DFT results

PET-OMat-S (machine-learned potential) gives a neutral S vacancy in MgZnSSe (P63mc) (32-atom cell, from the pure elements) a defect formation energy of 3.8 eV.
PET-MAD-S 1.6 (machine-learned potential) predicts that a neutral Zn-on-Ru antisite in TiRuRhZn (P4mm) (32-atom cell, from the pure elements) has a defect formation energy of 0.2 eV.
hybrid DFT (HSE06) predicts that Cᵢ⁰ in In₃Te (R3̄m) (28-atom cell, from the pure elements) (remark: doubtful: it includes the strain energy of another functional's geometry) has a defect formation energy of 3.0 eV.
DFT (r2SCAN) gives a neutral Ir vacancy in Ba2IrO4 (I4/mmm) (35-atom cell, from the pure elements) a defect formation energy of 1.4 eV.